| Formula | Space group | Theory | Remark | Bulk elastic modulus [GPa] |
|---|---|---|---|---|
| ordered IrRhZnAl₀.₇₅In₀.₂₅ | P-42m, tetragonal | MACE-MPA-0 (machine-learned potential) | - | 188 |
| Nb-Ru-Co-Al compound NbRu₃Co₂Al₄ | P4mm, tetragonal | PBEsol | - | 208 |
| Cl₂Mg₂Te | C2/m, monoclinic | MACE-MPA-0+D3(BJ) (machine-learned potential) | - | 26 |
| Pd-Sn-Pb compound Pd₉Sn₂Pb | P-3m1, trigonal | MACE-MPA-0 (machine-learned potential) | - | 145 |
| Fe-Pd-Pt compound FePd₃Pt | Cm, monoclinic | MACE-MPA-0 (machine-learned potential) | - | 183 |
| PtPdNi₂Si₂ (platinum palladium nickel silicide) | P4mm, tetragonal | r2SCAN | - | 216 |
| AuIn₂La₃MgPt₂ | Amm2, orthorhombic | PET-OMAD-S (machine-learned potential) | - | 78 |
| Fe-In-Sn-Pb compound Fe₆In₂Sn₃Pb | Imm2, orthorhombic | PET-OMat-S (machine-learned potential) | not the ground state | 85 |